## ThOSe (space group P4/nmm), (100) surface, 4.0 Å film
DFT-r2SCAN results
E_vac − E_VBM: 6.3 eV

## bcc indium, Ag_In defect, 1 in every 32 substituted
DFT-r2SCAN results
remark: doubtful
substitutional energy: 0.0 eV

## CaMnSi (space group P4/nmm, no. 129), Ga_Si defect, 1 in every 8 substituted
DFT (LDA) results
remark: doubtful: it includes the strain energy of another functional's geometry
substitutional energy: 0.7 eV

## SnSi3O8 (space group Cmmm, no. 65), neutral v_O defect (next to 3 Si), 24 atoms per supercell, pure elements as reference
DFT-PBE results
E_f: 5.9 eV

## WMo2 (space group C2/m, no. 12), (010) facet, slab thickness = 8.9 Å
DFT-PBEsol results
near-Fermi-level density of states (DOS, window half-width ≈ 0.2 eV): 0.874 states/eV per atom

## Ge2Sn3SiN8 (space group Pm, no. 6), C_N defect (site 3 of 8), with 12.5% carbon
DFT-r2SCAN results
a: 8.489 Å
lattice parameter b: 3.250 Å
lattice parameter c: 8.466 Å
⟨d⟩ from the doped site to its 3 NNs: 1.930 Å
ΔV_atom/V_atom: 1.810 %

## Sr3Zn4Sb4 (space group Immm, no. 71)
DFT-PBEsol results
remark: without LO-TO splitting
maximum zone-center phonon frequency (no LO-TO splitting): 152 1/cm

## Li2La2In11Ga (space group Fmm2)
DFT-PBEsol results
mass per unit volume: 7.099 g/cm3
mean nearest-neighbor separation: 3.109 Å
a: 9.209 Å
lattice parameter b: 9.287 Å
lattice parameter c: 17.77 Å
average nearest-neighbor distance around In (CN = 12): 3.234 Å